RPBE predicts that an isolated Ta adatom at the A step of stepped Ni(111) (square microfacet) (remark: the same calculation in r2SCAN+rVV10 missed its lab check on metal adatoms; one such structure, met by chance) has an adsorption energy from the free atom, once it has entered or rearranged the surface of -7.559 eV.
r2SCAN+rVV10 predicts that a lone Mo adatom on the Bi-alloyed Al(111) surface, with Bi in 25% of top-layer sites (remark: this method missed its lab check on metal adatoms; a lower site may have been missed; probably depends on the cell's size; the added element's arrangement is assumed; one such structure, met by chance) has an adsorption energy from the free atom, once it has entered or rearranged the surface of -6.669 eV.
r2SCAN+rVV10 gives a single Nb adatom on bare InP(110) (remark: this method missed its lab check on metal adatoms; one such structure, met by chance) an adsorption energy from the free atom, once it has entered or rearranged the surface of -4.988 eV.
r2SCAN+rVV10 gives an isolated Ge adatom on F-passivated Si(111) with one F per top-layer Si atom (remark: not checked against measurements; a lower site may have been missed; an idealized termination; one such structure, met by chance) an adsorption energy from the free atom, once it has entered or rearranged the surface of -2.109 eV.
PBEsol gives a stepped Nb(110) surface with a single Ir adatom at a close-packed step (remark: the same calculation in r2SCAN+rVV10 missed its lab check on metal adatoms; one such structure, met by chance) an adsorption energy from the free atom, once it has entered or rearranged the surface of -9.387 eV.
r2SCAN+rVV10 gives an adsorbed Pt monomer at a type-B step (triangular microfacet) on Au(111) (remark: this method missed its lab check on metal adatoms; probably depends on the cell's size; one such structure, met by chance) an adsorption energy from the free atom, once it has entered or rearranged the surface of -5.366 eV.
r2SCAN+rVV10 gives the C adatom on single-layer 1T-PtSe2 (remark: not checked against measurements; one such structure, met by chance) an adsorption energy from the free atom, once it has entered or rearranged the surface of -4.412 eV.
r2SCAN+rVV10 predicts that one Ru atom adsorbed on two Cu monolayers grown pseudomorphically on Mo(110) (remark: this method missed its lab check on metal adatoms; functionals disagree on its spin; the added element's arrangement is assumed; one such structure, met by chance) has an adsorption energy from the free atom, once it has entered or rearranged the surface of -6.442 eV.